Computed values

orthorhombic Cd2OS in Cmc21
functional: DFT-r2SCAN
lattice parameter a: 3.659 Å
lattice constant b: 13.64 Å
lattice parameter c: 6.089 Å

tetragonal SrH4N2 (001) in I41/amd, film 5.5 angstroms in thickness
functional: DFT-HSE06
ionisation energy: 4.71 eV

hexagonal Pd5Ba in P6/mmm
functional: GAM
electronic density of states near the Fermi level (within about 0.4 eV): 0.883 states/eV per atom

trigonal Zn2Ni3Hf (10-10) in P-3m1, film 10.8 angstroms in thickness
functional: DFT-PBEsol
electronic density of states near the Fermi level (within about 0.2 eV): 0.600 states/eV per atom

cubic Ni4TiMg in F-43m, neutral Ni on the Ti site (NiTi), 24-atom supercell
functional: DFT-HSE06
electronic density of states near the Fermi level (within about 0.4 eV): 0.622 states/eV per atom

SrPo in Fm-3m, (001) surface, 6.8 Å film
functional: HISS+SOC
remark: doubtful: it includes the strain energy of another functional's geometry
surface energy per unit area: 0.27 J m⁻²

orthorhombic In3La5O in Fmmm, Pb substitutional on In (PbIn) (9-fold site), 1 out of 12
functional: DFT-HSE06
energy of substitution: -0.50 eV

rhombohedral SnScO2 (11-20) in R-3m, film 6.4 angstroms in thickness
functional: DFT-r2SCAN
avg. NN distance rNN: 2.064 Å
film thickness measured between the outermost atomic centers: 5.020 Å
minimum interatomic distance: 1.972 Å

Ag2HgSiS3Se in Cm
functional: DFT-PBEsol
harmonic average of the effective mass of holes over crystal directions: 0.917 m₀
polycrystalline shear modulus in the Voigt-Reuss-Hill approximation: 16.70 GPa
E_Hill: 45.73 GPa
Poisson's ratio νH in the Hill approximation: 0.369
polycrystalline longitudinal sound velocity: 3.747 km/s

rhombohedral MoZrN2 in R-3
functional: v2-sregTM
electronic density of states near the Fermi level (within about 0.4 eV): 0.318 states/eV per atom

tetragonal NiNbSi2 (100) in P4/nmm, film 3.5 angstroms in thickness
functional: TM
remark: doubtful: it includes the strain energy of another functional's geometry
surface energy per unit area: 2.58 J m⁻²

tetragonal Cu2YP2 in P4/nmm
functional: PET-OMat-S (machine-learned potential)
average volume per atom: 15.7 Å³ per atom

Fe2Co3Ga in P-3m1, (10-10) surface, 3.4 Å film
functional: DFT (LDA)
remark: doubtful: it includes the strain energy of another functional's geometry
surface energy per unit area: 3.19 J m⁻²

La2MnIr3Si4 in C222
functional: DFT-r2SCAN
electronic density of states near the Fermi level (within about 0.4 eV): 0.589 states/eV per atom
spin polarization near the Fermi level: -1.01 %
maximum local spin moment: 3.232 μB

NbZrSe4, Bi substitutional on Zr (BiZr) in a sheet, 1 out of 6
functional: DFT-PBEsol
calculated ε(lowest unoccupied) − ε(highest occupied): 0.000 eV

tetragonal AgPt9Mg2 in P4/mmm, Li substitutional on Mg (LiMg), 1 out of 4
functional: SOGGA11
electronic density of states near the Fermi level (within about 0.4 eV): 0.764 states/eV per atom